Calculated properties

Sr3ZnNb2O9 (P-3m1), (10-11) facet, outermost layer half a layer of ZnO2, subsurface SrO; DFT (r2SCAN); outward displacement of the outermost Zn atoms relative to the slab centre -0.55 angstrom
α-FeSi2, (100) facet, outermost layer half a layer of Si, subsurface Fe; DFT (r2SCAN); outward displacement of the outermost Si atoms relative to the slab centre -0.06 angstrom
LaVOSe2 (C2/m), (001) facet, outermost layer half a layer of Se, subsurface half a layer of V, half a layer of Se and LaSe; DFT (r2SCAN); outward displacement of the outermost Se atoms relative to the slab centre -0.15 angstrom
Ba2TaO3N (Cmcm), (011) facet, outermost layer Ba2TaO3N, subsurface Ba2TaO3N; DFT (r2SCAN); outward displacement of the outermost Ta atoms relative to the slab centre -0.19 angstrom; outward displacement of the outermost Ba atoms relative to the slab centre -0.05 angstrom; outward displacement of the outermost N atoms relative to the slab centre 0.06 angstrom
ErZnAl (P63/mmc), (10-10) facet, outermost layer ZnAl, subsurface 2 Er; DFT (r2SCAN); outward displacement of the outermost Zn atoms relative to the slab centre 0.04 angstrom; outward displacement of the outermost Al atoms relative to the slab centre 0.10 angstrom
MgHgS2 (P-4m2), (112) facet, outermost layer MgHgS2, subsurface MgHgS2; DFT (r2SCAN); outward displacement of the outermost S atoms relative to the slab centre 0.14 angstrom; outward displacement of the outermost Hg atoms relative to the slab centre -0.47 angstrom; outward displacement of the outermost Mg atoms relative to the slab centre -0.47 angstrom
LaC6N9 (Cmcm), (021) facet, outermost layer N, subsurface 2 C, 2 N, N and 2 C; DFT (r2SCAN); outward displacement of the outermost N atoms relative to the slab centre -0.24 angstrom
HoNiSi2 (Cmcm), (100) facet, outermost layer HoNiSi2, subsurface HoNiSi2; DFT (r2SCAN); outward displacement of the outermost Ho atoms relative to the slab centre -0.09 angstrom; outward displacement of the outermost Ni atoms relative to the slab centre -0.03 angstrom; outward displacement of the outermost Si atoms relative to the slab centre 0.11 angstrom
TiTaO4 (I41md), (110) facet, outermost layer 2 O, subsurface TiTa; r²SCAN+U; outward displacement of the outermost O atoms relative to the slab centre 0.05 angstrom
Sc6SiS5 (C2/m), (010) facet, outermost layer Sc2S2, subsurface Sc2SiS; DFT (r2SCAN); outward displacement of the outermost Sc atoms relative to the slab centre -0.17 angstrom; outward displacement of the outermost S atoms relative to the slab centre 0.06 angstrom
C15 CaPd2, (100) facet, outermost layer half a layer of Pd, subsurface Ca; DFT (r2SCAN); outward displacement of the outermost Pd atoms relative to the slab centre -0.17 angstrom
NiPtSb4 (P2/m), (100) facet, outermost layer half a layer of Pt, subsurface Sb; DFT (r2SCAN); outward displacement of the outermost Pt atoms relative to the slab centre -0.69 angstrom
NiTi4S8 (C2/m), (20-1) facet, outermost layer half a layer of Ni, subsurface 4 S; DFT (r2SCAN); outward displacement of the outermost Ni atoms relative to the slab centre -0.69 angstrom
Sn2SiS4 (P21/c), (100) surface, ending in Sn over S; r²SCAN+rVV10; outward displacement of the outermost Sn atoms relative to the slab centre -0.15 angstrom
Ca2Mg5Si8O22F2 (C2/m), (100) surface, ending in 2 O over 5 O, 4 Si and 4 O; DFT (r2SCAN); outward displacement of the outermost O atoms relative to the slab centre -1.03 angstrom
HoAgSn (P63mc), (10-10) facet, outermost layer half a layer of Ho, subsurface AgSn; DFT (r2SCAN); outward displacement of the outermost Ho atoms relative to the slab centre -0.50 angstrom
RuIrO4 (I41md), (100) facet, outermost layer O, subsurface RuIrO2; DFT (r2SCAN); outward displacement of the outermost O atoms relative to the slab centre -0.01 angstrom
Sr2Cu2ZrS5 (C2/m), (10-1) facet, outermost layer Cu, subsurface S; DFT (r2SCAN); outward displacement of the outermost Cu atoms relative to the slab centre -0.32 angstrom
Bi2NiCoO6 (P21/c), (10-1) facet, outermost layer 2 O, subsurface O; DFT (r2SCAN); outward displacement of the outermost O atoms relative to the slab centre -0.19 angstrom
Ti5Sn3 (P63/mcm), (0001) facet, outermost layer half a layer of Ti, subsurface Ti3Sn3; DFT (r2SCAN); outward displacement of the outermost Ti atoms relative to the slab centre -0.16 angstrom
BaIr2In9 (P6/mmm), (11-20) surface, ending in half a plane of In over 2 In and BaIr2In3; DFT (r2SCAN); outward displacement of the outermost In atoms relative to the slab centre -0.09 angstrom
HgCd2O3 (R-3m), (10-14) facet, outermost layer O, subsurface Cd; DFT (r2SCAN); outward displacement of the outermost O atoms relative to the slab centre -0.08 angstrom
ReAl6 (Cmcm), (111) facet, outermost layer Al, subsurface Al and 2 Al; DFT (r2SCAN); outward displacement of the outermost Al atoms relative to the slab centre -0.15 angstrom
MgSO4 (Pnma), (100) facet, outermost layer O, subsurface S and 3 O; DFT (r2SCAN); outward displacement of the outermost O atoms relative to the slab centre -0.02 angstrom